Computed values

crystal	case	functional	remark	energy of the heaped or upright form less the flat-lying form [eV]
3-atom W cluster on the TiN(111) surface terminated with a monolayer of NH substituting for the next N layer	no chemical reaction with the support	DFT-PBEsol	the same calculation in r2SCAN+rVV10 missed its lab check; rests on an intact structure that is metastable against reacting with the surface; an idealized termination	-3.63
Au_2/θ-TaN(0001)-Ta (clean surface, Ta-terminated)	no chemical reaction with the support	RPBE	the same calculation in r2SCAN+rVV10 missed its lab check; the heaped form may be barely stable, or a saddle	1.93